First-principles data

MACE-MPA-0 (machine-learned potential) run on Pt2CoFe3 (space group P4/mmm, No. 123) finished: cell volume per atom = 13 A^3/atom
TPSS run on Al3AgTi2 (space group Cmmm, No. 65) finished: N(E) within ~0.2 eV of E_F = 0.495 states/eV per atom